Task: estimate the rev-vdW-DF2 result for the reaction CH2C(CH)C(CH2)O* + O* → CH2C(C)C(CH2)O* + OH* on Ru(10-11) (remark: not checked against measurements).
Answer: reaction energy (each species adsorbed separately) 0.11 eV

Task: estimate the rev-vdW-DF2 result for the reaction SiH3SiH2* → SiH3* + SiH2* on Si-terminated Mo5Si3(110) (remark: not checked against measurements).
Answer: reaction energy (each species adsorbed separately) -0.67 eV